DFT results

| Crystal | Space group | Functional | Remark | Energy of mixing from MoN and WN in the P63/mmc structure [meV/atom] |
|---|---|---|---|---|
| ordered Mo0.875W0.125N | C2/m | DFT-HSE06 | doubtful: it includes the strain energy of another functional's geometry | 9.345 |